Calculated properties

* Cu2InGa4 (C2/m, monoclinic), (100) plane strained biaxially by +3%: r²SCAN longest Ga–X distance (X = first-shell neighbor) 3.201 angstrom, ε_⊥ (normal to the (100) plane) -2.627 %
* ordered Al0.5Ga0.5Te (Cm, monoclinic), (001) plane strained biaxially by -3%: HSE06+D3 longest Ga–X distance (X = first-shell neighbor) 2.664 angstrom, ε_⊥ (normal to the (001) plane) 1.563 %
* Au2GaPb2 (Cmc2_1, orthorhombic), -1.5% strain applied along the [100] axis: r²SCAN longest Ga–X distance (X = first-shell neighbor) 3.402 angstrom, average Poisson strain 0.725 %
* SbGa3Se4Te2 (Cm, monoclinic), +1.6% strain applied along the [100] axis: r²SCAN longest Ga–X distance (X = first-shell neighbor) 2.674 angstrom, average Poisson strain -0.294 %
* Al4GaNP4 (Imm2, orthorhombic): r²SCAN longest Ga–X distance (X = first-shell neighbor) 2.357 angstrom
* Mg3GaSn4 (Pmmm, orthorhombic), (001) plane strained biaxially by +0.5%: r²SCAN longest Ga–X distance (X = first-shell neighbor) 3.230 angstrom
* Sr2CaGa2P4 (P1, triclinic), +1% strain applied along the [100] axis: r²SCAN longest Ga–X distance (X = first-shell neighbor) 2.455 angstrom
* In3GaAl2As6 (Cm, monoclinic), (001) plane strained biaxially by -1.2%: HSE06 longest Ga–X distance (X = first-shell neighbor) 2.481 angstrom, ε_⊥ (normal to the (001) plane) 0.963 %
* Co5Ga6 (Immm, orthorhombic), +2% strain applied along the [100] axis: r²SCAN longest Ga–X distance (X = first-shell neighbor) 2.956 angstrom, average Poisson strain -0.485 %
* ordered Ga0.6Al0.4P0.8Sb0.2 (Imm2, orthorhombic), (001) plane strained biaxially by +1.5%: HSE06 longest Ga–X distance (X = first-shell neighbor) 2.588 angstrom, ε_⊥ (normal to the (001) plane) -1.373 %
* C2H12Ga2N2 (P21/c), at 4 GPa: r2SCAN+D3(BJ) longest Ga–X distance (X = first-shell neighbor) 1.568 angstrom, volumetric strain -18.15 %
* BaAgGa3 (I4mm, tetragonal), +3.38% [001]/[100] shear strain: r²SCAN (remark: doubtful) longest Ga–X distance (X = first-shell neighbor) 2.725 angstrom